{"formula": "orthorhombic BaFe₂N₂ (barium iron nitride)", "sg": "Cmmm", "xc": "DFT (r2SCAN)", "net magnetic moment [μB/atom]": 0.0}
{"formula": "triclinic RuOs₂GaAlSi₃", "sg": "P1̄", "xc": "DFT (r2SCAN)", "net magnetic moment [μB/atom]": 0.0}